Calculated properties

When CaRu2Ga2 [I4/mmm] is calculated with r2SCAN meta-GGA, the net spin moment is 0.00 μB per atom.

We ran r2SCAN meta-GGA on NaGeP [P63mc, #186] and found that its net spin moment is 0.00 μB per atom.

When cubic YbF2 is calculated with r2SCAN meta-GGA, the net spin moment is 0.00 μB per atom.

When Mn2OF3 [Cmcm, #63] is calculated with r²SCAN+U, the net spin moment is 1.50 μB per atom.

When NiTeO4 [P21/c, #14] is calculated with r²SCAN+U+rVV10, the net spin moment is 0.00 μB per atom.

We ran r²SCAN+U on Li2MnSiO4 [P21, #4] and found that its net spin moment is 0.00 μB per atom.

When Ni2Hg15O3 [C2/m, #12] is calculated with r2SCAN meta-GGA (remark: the magnetic order is undecided), the net spin moment is 0.00 μB per atom.

When PdGeF8 [C2/c] is calculated with r2SCAN meta-GGA, the net spin moment is 0.00 μB per atom.

When CaRhSi [P4/nmm, #129] is calculated with r2SCAN meta-GGA, the net spin moment is 0.00 μB per atom.

We ran vdW-DF-cx on ordered CaTe0.2Se0.8 [I4/mmm, #139] and found that its net spin moment is 0.00 μB per atom.

We ran r²SCAN+rVV10 on RbAu3Br4 [C2/m, #12] and found that its net spin moment is 0.00 μB per atom.

When TbSbS3 [Cmc21] is calculated with r2SCAN meta-GGA (remark: 4f moments left out), the net spin moment is 0.00 μB per atom.

We ran r2SCAN meta-GGA on murashkoite (FeP) and found that its net spin moment is 0.00 μB per atom.

We ran r²SCAN+rVV10 on Cs3FeO3 [Amm2] and found that its net spin moment is 0.00 μB per atom.

When LaGdFeGe2 [C2/m, #12] is calculated with DFT (PBE), the net spin moment is 0.00 μB per atom.

We ran r2SCAN meta-GGA on Lu2Si2O7 [C2/m, #12] and found that its net spin moment is 0.00 μB per atom.

When Sr2MnAlO5 [Pnma] is calculated with r²SCAN+U, the net spin moment is 0.00 μB per atom.

When LiSiBO4 [R3, #146] is calculated with r2SCAN meta-GGA, the net spin moment is 0.00 μB per atom.

We ran DFT (PBE) on Ag4BiTa3O12 [R-3, #148] and found that its net spin moment is 0.00 μB per atom.

We ran r2SCAN meta-GGA on ordered LaHg1.5Zn0.5 [P6/mmm, #191] and found that its net spin moment is 0.05 μB per atom.

We ran DFT (PBE) on Cs2Li3GaS4 [C222, #21] and found that its net spin moment is 0.00 μB per atom.

When MgPt(CN)2 [I4/mmm, #139] is calculated with r2SCAN meta-GGA, the net spin moment is 0.00 μB per atom.

We ran DFT (PBE) on Fe3Co4B [Cmcm, #63] and found that its net spin moment is 1.67 μB per atom.

We ran r²SCAN+rVV10 on NbMoI8 [Cc] (remark: the magnetic order is undecided) and found that its net spin moment is 0.00 μB per atom.

When BaHf2NbN5 [Immm, #71] is calculated with r2SCAN meta-GGA, the net spin moment is 0.00 μB per atom.

We ran r²SCAN+rVV10 on CuTeCl [Pm] and found that its net spin moment is 0.00 μB per atom.

We ran r2SCAN meta-GGA on Zr5BeSb3 [P63/mcm] and found that its net spin moment is 0.00 μB per atom.

We ran r2SCAN meta-GGA on AgGaO2 [Pna21] and found that its net spin moment is 0.00 μB per atom.

When Fe2OCl4 [C2/m, #12] is calculated with r²SCAN+U, the net spin moment is 0.00 μB per atom.

When Cs2NaRhCl6 [Fm-3m, #225] is calculated with DFT (PBE), the net spin moment is 0.00 μB per atom.

When ordered SiNI0.5Cl0.5 [Pc, #7] is calculated with DFT (PBE), the net spin moment is 0.00 μB per atom.

When ScGa [P4/mmm, #123] is calculated with r2SCAN meta-GGA, the net spin moment is 0.00 μB per atom.